We ran DFT (PBEsol) on AsBIn4P4 (space group I-4m2) (pressure: 1 GPa) and found that its lowest optical phonon at the zone centre (negative if imaginary) is 38.07 cm⁻¹. We ran HSE06 hybrid DFT on Mg2S2Se3TeZn4 (space group P1) and found that its calculated band gap is 2.91 eV. When TeS (space group P63mc) is calculated with r2SCAN meta-GGA, the volume is 39.8 Å³ per atom. When RhRuSnZn (space group F-43m) is calculated with DFT (PBEsol), the volume is 14.7 Å³ per atom.